Calculated properties

Within HSE06-D3(BJ)//r2SCAN+rVV10, the reaction C6H5FN* + H* → FC6H4NH2 at a full inhibitor layer of FC6H4NH2 (bound by FC6H4NH2 + OH* → C6H5NF* + H2O; 3.3 per nm²) on amorphous HfO2 surface with an OH density of 6.7 nm⁻² (1.19 nm² supercell) (remark: r2SCAN+rVV10 missed its lab check on layers' densities and losses; one patch of a glass that a learned potential made) is found to have an activation barrier of 1.18 eV, a reaction energy (to the adsorbed products) of 0.67 eV, a reaction energy (to the separated products) of 1.80 eV and a desorption energy of the gaseous product of 1.14 eV.
Mo(CO)6 adsorbed on a full inhibitor layer of hexafluoroacetylacetone (enol) (bound by Hhfac → C5HO2F6* + ½ H2; 2.8 per nm²), less one molecule per cell, on TiN (100), bare (1.78 nm² supercell) was studied in transition-state theory on optB88-vdW//r2SCAN+rVV10 (remark: not checked against measurements; its electronic state is in doubt; with estimated vibrations), where its Arrhenius activation energy of molecular desorption (250 °C) equals 0.64 eV, its log10 of the rate constant of molecular desorption in s⁻¹ (150 °C) equals 11.3 and its log10 of the rate constant of molecular desorption in s⁻¹ (250 °C) equals 12.8.
HfCl4 adsorbed on a full inhibitor layer of butylsilane (bound by SiH3(nBu) → SiC4H11* + ½ H2; 4.7 per nm²), less one molecule per cell, on clean (110) surface of tungsten (1.48 nm² supercell) was studied in r2SCAN+rVV10 (remark: not checked against measurements; the reference layer relaxed to a lower form), where its molecular adsorption energy (negative if bound) equals -0.65 eV.
Within optB88-vdW//r2SCAN+rVV10, the reaction [C8H17O3P]H* + Hf(NMe2)4 → [C8H17O3P]Hf(NMe2)3* + HNMe2 (Hf(NMe2)4 = tetrakis(dimethylamido)hafnium) at a full inhibitor layer of octylphosphonic acid (bound by OctPO3H2 + OH* → PC8H18O3* + H2O; 4.1 per nm²), less one molecule per cell, on amorphous SiO2 with 4.1 OH per nm² (1.45 nm² cell) (remark: not checked against measurements; a higher saddle may lie on the way; an unconfirmed saddle; one patch of a glass that a learned potential made; the reference layer relaxed to a lower form; the slab has a lower form) is found to have a transition-state energy (relative to the separated reactants) of -0.75 eV and an activation barrier (from the adsorbed state) of 0.36 eV.